Compound; System; Theory; Remark; C_Q(¹⁷O) [MHz]
amorphous InGaZnO4 (a-InGaZnO4); "O atom (bonded to 3 Ga and 1 Zn; 2.77 Å from the defect) at an O vacancy (charge 0; the missing O was bonded to 1 In, 2 Ga and 1 Zn; nearest metals In at 1.6 Å, Zn at 2.0 Å, Ga at 2.3 Å, Ga at 2.5 Å and Ga at 2.8 Å)"; LAK on r2SCAN geometries; "such values missed their lab check; a learned potential made the glass"; -3.06